Simulation summary

| Compound | Space group | Case | Method | Remark | Result |
|---|---|---|---|---|---|
| rhombohedral FePt3Ni3 | R3m | - | r2SCAN | - | theoretical VBM–CBM gap 0.00 eV |
| tetragonal Sc3RhCo2(101) | P4/mmm | 11.8 Å thick film | HSE06 | doubtful | work function Φ 3.47 eV |
| orthorhombic Mn4LiCo7Si4 | Amm2 | intermediate pair configuration | HSEsol | doubtful: it includes the strain energy of another functional's geometry | E_int of the pair (< 0 for attraction) 0.273 eV |
| AlB2-type HfB2 | - | bromine at the boron position, sublattice concentration 1/16 | PBEsol | - | average DOS within approximately ±0.4 eV of the Fermi level 0.273 states/eV per atom |